With r2SCAN meta-GGA, we obtain for ScPtIn [P-62m] a G of 41 GPa and an E-modulus of 110 GPa.
With r2SCAN+rVV10, we obtain for Ge4Re3Te3 [Im-3m] a G of 107 GPa and an E-modulus of 257 GPa.